[DFT (PBE)] Cs3CoBr5 (I4/mcm), +2% biaxial strain in the (001) plane: max. atomic spin moment m_s = 2.373 μB, total energy per atom referenced to zero strain = 1.215 meV/atom, mean in-plane stress (negative in compression) = 0.229 GPa
[PBE+U] Eu5Al5Sn (#187): max. atomic spin moment m_s = 6.760 μB